Simulation summary

- zirconium palladium sulfide (ZrPdS₄) [P2/m]: vdW-DF (remark: without LO-TO splitting) highest phonon wavenumber at q = 0 (without LO–TO splitting) 318 cm-1
- indium silver oxide (InAg₇O₄) [C2/m]: SevenNet-l3i5 (machine-learned potential) (remark: doubtful: it relaxed to a cell whose proportions differ from the given one's by over 8%; without LO-TO splitting) highest phonon wavenumber at q = 0 (without LO–TO splitting) 473 cm-1
- hafnium niobium nitride (HfNbN₂) [P-6m2]: PET-OMat-S (machine-learned potential) (remark: without LO-TO splitting) highest phonon wavenumber at q = 0 (without LO–TO splitting) 579 cm-1
- cesium lanthanum zirconium oxide (CsLaZr₂O₆) [Amm2]: SevenNet-l3i5 (machine-learned potential) (remark: without LO-TO splitting) highest phonon wavenumber at q = 0 (without LO–TO splitting) 689 cm-1